Ba2Hf2O7Sr (space group I4/mmm, no. 139), La-for-Ba substitution (LaBa), 1 in every 4 substituted / r2SCAN (remark: doubtful) / net spin magnetisation per cell: 0.250 Bohr magnetons / maximum spin magnetic moment on a single atom: 0.074 Bohr magnetons
(010)-oriented RuSeSn surface (space group P21/c, no. 14), film thickness 9.4 Å / r2SCAN / N(E) within ~0.2 eV of EF: 0.574 states/eV per atom
Mo3N4Ti (space group P3m1, no. 156), C-for-N substitution (CN) (site 1 of 8), C doping level: 4.17% / r2SCAN / N(E) within ~0.4 eV of EF: 0.402 states/eV per atom
BiGaSe3 (space group P21/m, no. 11) / HSE06 / shortest interatomic distance: 2.330 Å
Al4CoRh3 (space group P4/mmm, no. 123), Ga-for-Al substitution (GaAl) (8-fold site), 1 in every 16 substituted / PBEsol / unit-cell edge length a: 2.944 Å / lattice constant c: 11.72 Å / average distance from the dopant site to its 8 nearest neighbors: 2.566 Å / ΔV_atom/V_atom: 0.140 %
RuTaV2 (space group F-43m, no. 216) / r2SCAN / unit-cell edge length a: 6.128 Å / density: 11.08 g/cc / average nearest-neighbor distance: 2.653 Å / shortest interatomic distance: 2.653 Å
(100)-oriented CoSiZr surface (space group Pnma, no. 62), film thickness 12.8 Å / PET-OMat-S (machine-learned potential) / surface energy: 2.17 J/m^2
Ba2MnWO6 (space group I4/mmm), S substituting for O, 1 in 18 / PBEsol (remark: not the ground state) / net spin magnetisation per cell: 15 Bohr magnetons / maximum spin magnetic moment on a single atom: 4.086 Bohr magnetons
tantalum digermanide (TaGe2) (space group P3212, no. 153), Ga-for-Ge substitution (GaGe), 1 in every 18 substituted / BLYP / N(E) within ~0.4 eV of EF: 0.318 states/eV per atom
(100)-oriented BeTe3Zn2 surface (space group Imm2, no. 44), film thickness 6.3 Å / PBEsol / surface energy: 0.39 J/m^2
Mo3S2Se8W2, 2D slab / LDA / conduction band minimum below the vacuum level: 3.98 eV
AsCdGePSn (space group P1, no. 1), Te-for-As substitution (TeAs), 1 in every 7 substituted / HSE06 / N(E) within ~0.4 eV of EF: 0.114 states/eV per atom
Ag3GaY4 (space group R-3m, no. 166), neutral vacant Ag site (VAg) (site 1 of 2), 32-atom supercell, elemental reference states / r2SCAN / formation energy: 1.46 eV
SnGeSe2 (space group P3m1), Bi substituting for Ge (site 2 of 3), 1 in 9 / MACE-MPA-0 (machine-learned potential) / energy of substitution: -0.17 eV
Pt3TeSe4S (space group Cm) / r²SCAN+D3(BJ) / average nearest-neighbor distance around S (CN = 3): 2.416 Å / average nearest-neighbor distance around Se (CN = 3): 2.523 Å
CrPtNi3 (space group C2/m), (100) surface, 12.7 Å film / HISS / workfunction: 4.44 eV
AlCoTi (space group P63/mmc, no. 194), Ga-for-Al substitution (GaAl) (site 1 of 2), 1 in every 12 substituted / r2SCAN (remark: doubtful: the average over energy may be far from the value at the Fermi level itself, and can even change the other way) / N(E) within ~0.4 eV of EF: 0.338 states/eV per atom
GeHf3 (space group P1, no. 1), neutral vacant Hf site (VHf) (next to 3 Ge and 10 Hf), Hf-rich case, periodic cell with 32 atoms / PBEsol / formation energy: 3.07 eV
beta-MoSi2 (space group P6222), Mn substituting for Mo, 1 in 9 / PBEsol / net spin magnetisation per cell: 1 Bohr magnetons / maximum spin magnetic moment on a single atom: 0.996 Bohr magnetons
YNi11Si (space group C2/m) / SOGGA / N(E) within ~0.4 eV of EF: 1.572 states/eV per atom / spin polarisation of the electronic states near the Fermi level: -16.56 % / maximum spin magnetic moment on a single atom: 0.210 Bohr magnetons
spinel zinc gallate (space group Fd-3m, no. 227), Nb-for-Zn substitution (NbZn), 1 in every 4 substituted / PBEsol / energy of substitution: 2.51 eV
S3SeSnTi (space group Pm, no. 6), 2D slab, 2L / r²SCAN+D3(BJ) (remark: doubtful) / conduction band minimum below the vacuum level: 5.67 eV
CaY8 (space group I4/mmm), (110) surface, 22.6 Å film / LDA / N(E) within ~0.2 eV of EF: 1.859 states/eV per atom
AuAg5 (space group P4/mmm), (110) surface, 8.2 Å film / r²SCAN+SOC (remark: doubtful) / N(E) within ~0.2 eV of EF: 0.307 states/eV per atom